Calculated properties

Within rev-vdW-DF2, the band of the O-H stretch of weakly hydrogen-bonded OH bonded to Si (one mode per cell) at the reacting site after the step O-HfCl3* + H2S → O-HfCl2(SH)* + HCl (earlier: HfCl4 binds at O-H and loses Cl as HCl) on OH-terminated α-cristobalite SiO2(101) with 4.9 single Si-OH groups per nm² (1.6 nm² cell) (remark: not checked against measurements; the product may have lower forms) is found to have an integrated IR absorption intensity per cell, polarised along the surface normal of 230 km/mol.

A vacancy–N defect pair (VIn–NO) in indium gallium zinc oxide in P2/m (Ga and Zn ordered in rows, charge +2, on the In site with 6 O at 2.15 to 2.21 Å and the O site with 1 Ga at 1.94 Å and 3 In at 2.21 to 2.23 Å, atom: O with 1 N at 1.27 Å and 2 In at 2.38 to 2.45 Å, 1.3 Å from the defect) was studied in PBEsol ΔSCF on r²SCAN geometries (remark: such values missed their lab check; less sure, as charge may have moved towards the hole), where its O 1s binding energy shift with respect to the corresponding site in the pristine bulk equals 3.24 eV and its O 1s core-level shift with respect to the site-averaged pristine bulk value equals 3.01 eV.

an unsupported 4-cation-layer (111) slab cleaved from ferroelectric o-HfO2 (Pca21) (polar axis c, with 1 × (F⁻ added on the positive face and O replaced by F on the negative face) per 45 Å² cell) was studied in r²SCAN on r²SCAN+rVV10 geometries (remark: not checked against measurements), where its surface energy γ (mean of both faces, relative to the crystal and free HF and H2O at 0 K) equals 0.88 J/m², its energy above the monoclinic bulk (space group P21/c), with HF and H2O referenced to the free molecules at 0 K equals 370.1 meV per cation, its parent-crystal ΔE vs. bulk monoclinic (P21/c) equals 61.7 meV per cation, its ΔE per added surface charge pair vs. the bare slab (HF consumed, H2O released, ΔE < 0 is favorable) equals -3.281 eV and its E_vac(P+ face) − E_vac(P− face) equals 0.59 eV.

The [1-10] step on the (110) surface of tungsten silicide (C11b structure, unreconstructed, one layer high, from the vicinal (1 1 -1) surface with terraces 7.8 Å wide, third lowest-energy edge termination in PBEsol at midway chemical potentials, whose least coordinated atom is W with 5 neighbours, with 1 fewer Si atom per period than the crystal and its terraces would have, for the W atom with 5 neighbours within 3.13 Å) was studied in PBEsol, where its outward displacement from the bulk position normal to the vicinal surface equals -0.17 Å, its average bond length change relative to bulk equals -4.0 % and its occupied d-band center relative to the Fermi level equals -2.05 eV.

A surface F atom (bonded to Al; 0.3 Å above the adsorbate-free surface's top heavy atom) beside intact adsorbed NH3 on a-Al2O3 with F coverage of 7.2 nm⁻² (coverage 0.90 per nm²) was studied in PBEsol ΔSCF on r²SCAN+rVV10 geometries (remark: its lab check passed, but had no case like this; one small patch, and a learned potential made the glass; the surface is metastable, as it has a lower form; a bond of the surface opens), where its F 1s binding energy (referenced to the vacuum level of the adsorbate-free surface, calibrated to one measured line) equals 691.38 eV.

The band of the antisymmetric Ge-H stretch of GeH3 bonded to Ge (2 modes per cell) at the reacting site before the step GeH3* → GeH* + H2(g) (at two bonded surface atoms (Ge-GeH3 and Ge-H)) on Ge(110) with adsorbed H covering the rest of the surface (1.4 nm² cell) was studied in rev-vdW-DF2 (remark: not checked against measurements), where its integrated IR absorption intensity per cell, polarised along the surface normal equals 0.7 km/mol.

O-site H (HO) in zincite (zinc monoxide) (charge +1) was studied in r2SCAN, where its H-Zn bond length (3 nearest Zn atoms) equals 1.93 Å and its separation between hydrogen and its 4th closest neighboring zinc atom equals 2.46 Å.

Within B2GP-PLYP-D3(BJ)//ωB97X-D3(BJ), the gas-phase dissociative ionization e⁻ + SiH2(NiPr2) → SiH2 + NiPr2⁺ (rearranged) + 2 e⁻ (remark: not checked against measurements) is found to have a thermochemical reaction threshold ΔE(0 K) of 8.05 eV.